DFT results

Crystal & Case & Theory & Remark & O 1s core-level shift (CLS) from the mean O binding energy in the pristine film [eV] \\
\hline
low-density amorphous InGaZnO4 (4.75 g/cm³) & O atom (neighbours Zn at 2.01 Å (which has 3 O), Ga at 2.03 Å (3 O), In at 2.16 Å (5 O), In at 2.40 Å (6 O); 2.63 Å from the defect) at an O vacancy holding one H (charge -1; as H on metal; the missing O was bonded to 2 Ga and 1 Zn; nearest metals Zn at 1.7 Å, Ga at 1.7 Å, Ga at 2.9 Å, Ga at 3.5 Å and In at 3.8 Å) & HSE06 ΔSCF on r2SCAN geometries & not checked against measurements; a learned potential made the glass; metals trap two of the electrons, and in HSE06 such forms are almost never as stable as charge +1; without the cell's charged background, about 0.2 eV higher per unit of positive charge & -0.39 \\